Simulation summary

Formula  Method  Calculated band gap [eV]
LT-TiPtGe  vdW-DF-cx  0.91